## Si: the Si(001) surface with 1 As, 2 B and 2 H added, structure b813aa
PBEsol results
E − E_start: -1.05 eV